Computed values

PBEsol gives BaReF6 in R-3m a volume of 14.7 Å³ per atom. PET-OMat-S (machine-learned potential) predicts that Ba2EuCu6Al3 in C2/m has a formation energy of -0.21 eV per atom.